Calculated properties

With MACE-MPA-0 (machine-learned potential), we obtain for Y2AgSn in Amm2, no. 38 a formation energy from the elements of -0.55 eV/atom.
With SCAN+rVV10, we obtain for Nb3VSn2 in Amm2 a formation energy from the elements of -0.19 eV/atom.
Calculations on ordered PtGe0.5Si0.5 in Cm, no. 8 with DFT (LDA) (remark: doubtful: it relaxed to a cell whose proportions differ from the given one's by over 8%) yield a formation energy from the elements of -0.44 eV/atom.
Calculations on ordered Cs0.5Rb1.5SbF5 in Amm2, no. 38 with r²SCAN+SOC (remark: doubtful: it includes the strain energy of another functional's geometry) yield a formation energy from the elements of -2.82 eV/atom.
With SOGGA, we obtain for TiV3O6 in R3, no. 146 (remark: doubtful) a formation energy from the elements of -2.49 eV/atom.
Calculations on Cu5ZnSe in P4/mmm, no. 123 with r²SCAN+rVV10 yield a formation energy from the elements of -0.02 eV/atom.
Calculations on Na2MnO2 in P-3m1, no. 164 with DFT-PBEsol yield a formation energy from the elements of -1.26 eV/atom.
Calculations on GaAl2P3 in C2221 with SCAN (remark: doubtful: it includes the strain energy of another functional's geometry) yield a formation energy from the elements of -0.65 eV/atom.